With DFT (PBEsol), we obtain for BaAl2Sn2O8 (space group P-3) (remark: doubtful) a hole conductivity effective mass (directional harmonic mean) of 7.148 mₑ.
Calculations on C20Cl14N4 (space group P-1) (at a pressure of 3 GPa) with rVV10 (remark: doubtful) yield a hole conductivity effective mass (directional harmonic mean) of 3.455 mₑ.
With r2SCAN meta-GGA, we obtain for Pb2BiTaO6 (space group Pmm2) (remark: doubtful) a hole conductivity effective mass (directional harmonic mean) of 1.498 mₑ.
Calculations on CaLa2HfO6 (space group P-6m2) with rSCAN (remark: doubtful) yield a hole conductivity effective mass (directional harmonic mean) of 4.898 mₑ.
Calculations on orthorhombic WO3 (space group Pbcn) with r2SCAN meta-GGA (remark: doubtful: the result may have an error that comes from the set-up or the analysis) yield a hole conductivity effective mass (directional harmonic mean) of 1.941 mₑ.
Calculations on Al6P3AsSb2 (space group P3m1) with r2SCAN meta-GGA yield a hole conductivity effective mass (directional harmonic mean) of 0.284 mₑ, a Hill shear modulus of 42.53 GPa, a Young's modulus E in the Hill approximation of 106.8 GPa, an elastic stiffness constant C11 of 136.1 GPa and an elastic stiffness constant C12 of 43.30 GPa.
Calculations on Cd4SSe2Te (space group P-4m2) (under uniaxial strain of -0.5% in the [001] direction) with DFT (PBEsol) yield a hole conductivity effective mass (directional harmonic mean) of 0.146 mₑ, a strain-induced change in total energy of 0.067 meV/atom and an axial stress under uniaxial loading (tensile positive) of -0.117 GPa.
Calculations on OCl2 (space group I41/amd) with vdW-DF2 yield a hole conductivity effective mass (directional harmonic mean) of 1.871 mₑ.
Calculations on HgZn3S4 (space group P3m1) with r2SCAN meta-GGA yield a hole conductivity effective mass (directional harmonic mean) of 0.498 mₑ.
Calculations on O3-NaCoO2 (space group R-3m) (-0.5% uniaxial strain along [1-100]) with DFT (PBEsol) (remark: doubtful) yield a hole conductivity effective mass (directional harmonic mean) of 4.185 mₑ.
With DFT (PBEsol), we obtain for Na2AgTlF6 (space group R3) (under biaxial strain of -3% in the (11-20) plane, other dimensions fixed) (remark: doubtful) a hole conductivity effective mass (directional harmonic mean) of 6.625 mₑ.
Calculations on Ag5FI4 (space group I4/mmm) with r2SCAN meta-GGA (remark: doubtful) yield a hole conductivity effective mass (directional harmonic mean) of 1.209 mₑ.
Calculations on CsRbAg2SSe (space group Amm2) with BLYP+D3 (remark: doubtful) yield a hole conductivity effective mass (directional harmonic mean) of 1.421 mₑ.
With r2SCAN meta-GGA, we obtain for Pb2Cu2ZnO2S2 (space group I4/mmm) a hole conductivity effective mass (directional harmonic mean) of 0.813 mₑ.
With HSE06 hybrid DFT, we obtain for double perovskite Ba2UZnO6 (remark: doubtful) a hole conductivity effective mass (directional harmonic mean) of 1.180 mₑ.
With r2SCAN+D3(BJ), we obtain for COS (space group R3m) (+1% biaxial strain in the (10-10) plane) (remark: doubtful) a hole conductivity effective mass (directional harmonic mean) of 3.602 mₑ.
Calculations on NaSbV4O12 (space group P-1) with vdW-DF-cx (remark: doubtful) yield a hole conductivity effective mass (directional harmonic mean) of 4.342 mₑ.
Calculations on ScInBr6 (space group Fm-3m) with TASK (remark: doubtful) yield a hole conductivity effective mass (directional harmonic mean) of 1.368 mₑ.
Calculations on CaB2Se4 (space group Cccm) (on the lattice of CaB2S4) with r2SCAN meta-GGA (remark: doubtful) yield a hole conductivity effective mass (directional harmonic mean) of 0.439 mₑ.
With HSE06+D3(BJ), we obtain for Ge2H2Cl4 (space group P21/c) (remark: doubtful) a hole conductivity effective mass (directional harmonic mean) of 6.870 mₑ.
Calculations on In2Ga2SSe3 (space group Pm) (under biaxial strain of -3.6% in the (001) plane, other dimensions fixed) with vdW-DF-C09 yield a hole conductivity effective mass (directional harmonic mean) of 0.326 mₑ.
Calculations on CH7P7O4 (space group Pc) (under biaxial strain of +2% in the (100) plane, other dimensions fixed) with rVV10 (remark: doubtful) yield a hole conductivity effective mass (directional harmonic mean) of 1.133 mₑ.
With vdW-DF2, we obtain for BiSb3P4Te4 (space group P1) (remark: doubtful: it relaxed to a cell whose proportions differ from the given one's by over 8%) a hole conductivity effective mass (directional harmonic mean) of 0.668 mₑ, a Hill shear modulus of 5.76 GPa, a Young's modulus E in the Hill approximation of 15.24 GPa and a VRH Poisson's ratio of 0.322.
Calculations on K2PdSe2 (space group Cmc21) with r2SCAN meta-GGA (remark: doubtful) yield a hole conductivity effective mass (directional harmonic mean) of 1.550 mₑ.
Calculations on Ga2F3 (space group C2/m) (at a pressure of 8 GPa) with GLLB-SC yield a hole conductivity effective mass (directional harmonic mean) of 1.436 mₑ.
With r2SCAN+D4, we obtain for C18H14O2Se2 (space group P-1) (under biaxial strain of +3% in the (001) plane, other dimensions fixed) (remark: doubtful) a hole conductivity effective mass (directional harmonic mean) of 1.450 mₑ.
Calculations on CaV2O6 (space group P-31m) with DFT (PBEsol) yield a hole conductivity effective mass (directional harmonic mean) of 1.421 mₑ.
With GFN1-xTB (tight binding), we obtain for moissanite-6H (SiC) (+3.6% shear deformation between [11-20] and [1-100]) a hole conductivity effective mass (directional harmonic mean) of 0.993 mₑ, a strain-induced change in total energy of 6.247 meV/atom and a shear stress σ_s of 4.924 GPa. Experiment gives unstrained SiC (6H, P63mc) a hole mass of 1 m_e (single overall value).
With rSCAN, we obtain for AgNa2VSe4 (space group I-42m) (using the KNa2VSe4 cell parameters) a hole conductivity effective mass (directional harmonic mean) of 0.854 mₑ.
Calculations on RbIBr2 (space group R-3m) (-1.2% uniaxial strain along [0001]) with r2SCAN meta-GGA (remark: doubtful) yield a hole conductivity effective mass (directional harmonic mean) of 2.048 mₑ.
Calculations on CdZn5S6 (space group R3) (+4.5% uniaxial strain along [11-20]) with SOGGA yield a hole conductivity effective mass (directional harmonic mean) of 0.404 mₑ.
With DFT (PBEsol), we obtain for Ga2S3 (space group Cm) (+1.6% uniaxial strain along [001]) (remark: doubtful) a hole conductivity effective mass (directional harmonic mean) of 1.044 mₑ.